We ran transition-state theory on rev-vdW-DF2//r²SCAN+rVV10 on the reaction GaCl3 → GaCl2* + Cl* on clean TiN(100) surface (in-plane cell area 1.16 nm², pressure of the gas 10 Pa) (remark: this method missed its lab check on sticking probabilities; a higher saddle may lie on the way; other bonds change too; the saddle may be that of another motion) and found that its log10 of the back-reaction rate constant in s⁻¹ at 250 °C is 7.6.
We ran transition-state theory on rev-vdW-DF2//r²SCAN+rVV10 on the reaction SiMe2(NMe2)2 → C6H17N2Si* + H* (by C-H scission; SiMe2(NMe2)2 = bis(dimethylamino)dimethylsilane) on bare Mo(110) (1.12 nm² cell, gas at 10 Pa) (remark: this method missed its lab check on sticking probabilities; with estimated vibrations) and found that its log10 of the back-reaction rate constant in s⁻¹ at 250 °C is 1.6 and its log10 γ (γ = reaction probability per collision) at 250 °C is 0.0.
We ran transition-state theory on ωB97M-V//r²SCAN+rVV10 on the reaction O-H* + Si(nPr)(OMe)3 → O-Si(nPr)(OMe)2* + MeOH (Si(nPr)(OMe)3 = trimethoxy(propyl)silane) on a-HfO<sub>2</sub> with an OH site density of 6.7 sites/nm² (in-plane cell area 1.19 nm², pressure of the gas 10 Pa) (remark: r2SCAN+rVV10 missed its lab check on sticking probabilities; one patch of a glass that a learned potential made; other bonds change too) and found that its log10 of the back-reaction rate constant in s⁻¹ at 250 °C is 2.6.
We ran transition-state theory on rev-vdW-DF2//r²SCAN+rVV10 on the reaction HfCp2Me2 → Hf(C5H5)2Me* + Me* (HfCp2Me2 = bis(cyclopentadienyl)dimethylhafnium) at a full inhibitor layer of 3-hexyne (bound by hexyne → C6H9* + ½ H2; 3.4 per nm²) on bare W(110) (1.48 nm² cell, gas at 10 Pa) (remark: not checked against measurements; a product has no bond to the surface, and might desorb; with estimated vibrations) and found that its log10 of the back-reaction rate constant in s⁻¹ at 250 °C is -1.3.
When the reaction [C4H10O3P]H* + Hf(NEtMe)4 → [C4H10O3P]Hf(NEtMe)3* + HNEtMe (Hf(NEtMe)4 = tetrakis(ethylmethylamido)hafnium) at a full inhibitor layer of butylphosphonic acid (bound by BuPO3H2 → PC4H10O3* + ½ H2; 5.7 per nm²), less one molecule per cell, on clean Ru(0001) surface (in-plane cell area 1.57 nm², pressure of the gas 10 Pa) is calculated with transition-state theory on optB88-vdW//r²SCAN+rVV10 (remark: not checked against measurements; a chelated product may be lower; a higher saddle may lie on the way; a product has no bond to the surface, and might desorb; from a constrained structure, not a true saddle; the reference layer relaxed to a lower form; with estimated vibrations), the log10 of the back-reaction rate constant in s⁻¹ at 250 °C is -15.1.
When the reaction OH* + BuCCH → C6H9* + H2O (BuCCH = 1-hexyne) on a-Al<sub>2</sub>O<sub>3</sub> with an OH site density of 7.2 sites/nm² (in-plane cell area 1.11 nm², pressure of the gas 10 Pa) is calculated with transition-state theory on ωB97M-V//r²SCAN+rVV10 (remark: r2SCAN+rVV10 missed its lab check on sticking probabilities; one patch of a glass that a learned potential made; the slab has a lower form), the log10 of the back-reaction rate constant in s⁻¹ at 250 °C is 10.7 and the log10 γ (γ = reaction probability per collision) at 250 °C is -13.7.